Simulation summary

Cs2Cd2SPo2 (C2/m), neutral S_{i}, 28-atom cell, μi = μi(pure element) by HSE (remark: doubtful: it includes the strain energy of another functional's geometry) → defect formation enthalpy ΔHf 0.63 eV
CsH2I (Pmmn), (010) surface, 11.1 Å film by r²SCAN → surface energy γ 0.12 J m-2
Ni6Zn2N (Fm-3m) by GGA-PBEsol → density of states within about 0.2 eV of the Fermi energy 0.662 states/eV per atom, Voigt–Reuss–Hill shear modulus 66.84 GPa, Young's modulus (Voigt–Reuss–Hill average) 181.3 GPa, C11 277.4 GPa, C12 176.8 GPa, C44 80.89 GPa
Cs4BeAs2 (R-3m) by HSE → Voigt–Reuss–Hill shear modulus 6.02 GPa, Young's modulus (Voigt–Reuss–Hill average) 15.70 GPa, C11 22.33 GPa, C12 10.62 GPa, C13 5.53 GPa, C33 31.76 GPa
CuBO2 (I-42d), Pb_{B}, site fraction 1/10 by HSE (remark: doubtful: it includes the strain energy of another functional's geometry) → substitutional energy 7.10 eV
Ba3Ni2O6 (I4/mmm), (101) surface plane, 3.8 Å thick by r²SCAN → total magnetic moment per atom 0.21 Bohr magnetons per atom
ordered Hf0.5Zr0.5Se1.5Te0.5 (C2/m), 2D form, 2L by r2SCAN-L → electron affinity χ 5.05 eV
Np2Pt2In (P4/mbm), (100) surface plane, 7.6 Å thick by DFT-LDA (remark: not the ground state) → total magnetic moment per atom 1.59 Bohr magnetons per atom
Hf2Ir (I4/mmm) by GGA-PBEsol → lowest Γ-point phonon frequency excluding acoustic modes (imaginary reported as negative) 115.7 cm-1
Pb4AsI5 (C2/m), (010) surface plane, 8.9 Å thick by TASK → electron affinity χ 3.05 eV
RbScGeBr6 (P312), Cd substituting for Sc, 1 in 6 by r²SCAN → cell spin magnetic moment 1 μB, largest atomic spin magnetic moment 0.070 μB
B4P3As (P3m1), (11-20) surface plane, 8.1 Å thick by DFT-LDA → calculated energy band gap 0.93 eV